| Formula | Functional | Remark | Result |
|---|---|---|---|
| monolayer α-In2Se3 (octahedral In down) on Pd(111) | r²SCAN+rVV10 with HSE06 band edges | the sheet didn't stay whole; this method failed a lab check: a barrier's change between two contacts, against spectra | electron injection barrier -0.173 eV; hole injection barrier 1.711 eV |
| C2/m TaSb2(001) on P-62m SrAs(10-10) | r²SCAN+rVV10 with HSE06 band edges | this method failed a lab check: a barrier's change between two metals on one substrate | electron injection barrier 0.01 eV; hole injection barrier 0.56 eV |
| AlB2(0001) on a CuInO2(01-12) substrate | r²SCAN+rVV10 with HSE06 band edges | this method failed a lab check: a barrier's change between two metals on one substrate | electron injection barrier 0.28 eV; hole injection barrier 1.40 eV |
| Cmcm SrSn(010) on P4mm BaTiO3(110) | r²SCAN+rVV10 with HSE06 band edges | this method failed a lab check: a barrier's change between two metals on one substrate | electron injection barrier 0.02 eV; hole injection barrier 3.26 eV |
| YZn3 on AlSb(110) | r²SCAN with HSE06 band edges | this method failed its lab check | electron injection barrier 0.95 eV; hole injection barrier 0.63 eV |
| Ag(111) on BaF2(111) (fluorite structure) | r²SCAN+rVV10 with HSE06 band edges | - | electron injection barrier 3.56 eV |
| ZrSiSe(001) on a Cu2ZnSiS4(010) substrate | r²SCAN+rVV10 with HSE06 band edges | this method failed a lab check: a barrier's change between two metals on one substrate | electron injection barrier 1.63 eV; hole injection barrier 1.07 eV |
| P6/mmm YSi2(10-10) on F-43m SiC(110) | r²SCAN+rVV10 with HSE06 band edges | this method failed a lab check: a barrier's change between two metals on one substrate | electron injection barrier 0.55 eV; hole injection barrier 1.67 eV |